First-principles data

WMo2 (P-3m1), (0001) surface, 5.4 Å film
functional: MACE-MPA-0 (machine-learned potential)
surface energy: 3.24 J/m²

(110) ScGa surface (No. 221), 14.2 Å thick layer
functional: DFT (PBEsol)
remark: doubtful: it includes the strain energy of another functional's geometry
surface energy: 1.34 J/m²

IrTe2 (Pa-3), (001) surface, 13.1 Å film
functional: DFT (PBE)
surface energy: 0.37 J/m²

CoTa₂O₆ (cobalt tantalate) (No. 136), (001) face, 4.5 Å thick layer
functional: PET-OMat-S (machine-learned potential)
surface energy: 2.49 J/m²

(11-20) ordered Mg₀.₂₅Cd₀.₂₅Zn₀.₅S surface (No. 160), 3.9 Å thick layer
functional: PET-OMAD-S (machine-learned potential)
surface energy: 0.39 J/m²

(010) ScNbSi₂ surface (No. 26), 15.6 Å thick layer
functional: DFT (PBE)
surface energy: 1.90 J/m²

ZrPtGe2 (Pmn21), (100) surface, 4.1 Å film
functional: PW91
remark: doubtful: it includes the strain energy of another functional's geometry
surface energy: 1.12 J/m²

Ta₂O₅ (tantalum pentoxide) (No. 65), (010) face, 6.6 Å thick layer
functional: PET-OMAD-S (machine-learned potential)
surface energy: 0.78 J/m²

(100) Ba₂Sb surface (No. 139), 7.9 Å thick layer
functional: DFT-LDA
remark: doubtful: it includes the strain energy of another functional's geometry
surface energy: 0.69 J/m²

(100) gamma-TiCu surface, 7.8 Å thick layer
functional: PW91
surface energy: 2.25 J/m²

(010) W₂MoGe₂Si₄ surface (No. 44), 4.9 Å thick layer
functional: PET-OMAD-S (machine-learned potential)
surface energy: 2.28 J/m²

(100) ordered Sn₀.₅Ge₀.₅O₂ surface (No. 113), 4.6 Å thick layer
functional: rigid-ion Morse (force field)
surface energy: 1.91 J/m²

stishovite (silica), (001) face, 6.7 Å thick layer
functional: PBEsol+D3
remark: doubtful: it includes the strain energy of another functional's geometry
surface energy: 3.40 J/m²
lab value: SiO2 (phase not stated): mean surface energy 0.287 J/m²

(11-20) ordered Ga₀.₅In₀.₅As₀.₅Sb₀.₅ surface (No. 160), 4.4 Å thick layer
functional: DFT (PBE)
surface energy: 0.26 J/m²

zinc-blende GaAs (F-43m), (110) surface, 16.1 Å film
functional: r2SCAN meta-GGA
surface energy: 0.72 J/m²
lab value: surface energy 0.86 J/m² (zinc-blende, (110) face)

(110) LaOBiTe₂ surface (No. 129), 8.5 Å thick layer
functional: r²SCAN+D4
remark: doubtful: it includes the strain energy of another functional's geometry
surface energy: 0.53 J/m²

corundum-type In2O3 (R-3c), (0001) surface, 12.3 Å film
functional: MACE-MPA-0 (machine-learned potential)
surface energy: 1.15 J/m²

(110) rock-salt niobium carbide surface (No. 225), 6.3 Å thick layer
functional: DFT (PBEsol)
surface energy: 3.38 J/m²
lab value: NbC (Fm-3m): mean surface energy 2.35 J/m²

(100) In₂GaN₃ surface (No. 36), 15.6 Å thick layer
functional: DFT-LDA
surface energy: 1.73 J/m²

(10-10) wurtzite zinc selenide surface (No. 186), 6.9 Å thick layer
functional: DFT (PBEsol)
surface energy: 0.36 J/m²
lab value: ZnSe (F-43m): surface energy 0.6 J/m² ((110) face, fracture energy, fracture experiments)

(11-20) LuHf₂Zr surface (No. 187), 9.7 Å thick layer
functional: DFT (PBE)
remark: doubtful: it includes the strain energy of another functional's geometry
surface energy: 1.54 J/m²

(100) CoCu₄ surface (No. 12), 11.0 Å thick layer
functional: WC
remark: doubtful: it includes the strain energy of another functional's geometry
surface energy: 2.38 J/m²

B2 NiAl (Pm-3m), (110) surface, 10.1 Å film
functional: SevenNet-0 (machine-learned potential)
surface energy: 1.08 J/m²

Co (Fm-3m), (111) surface, 14.2 Å film
functional: DFT (PBE)
surface energy: 2.07 J/m²
lab value: Co (Fm-3m): mean surface energy 1.95 J/m² (solid-vapour, near melting point)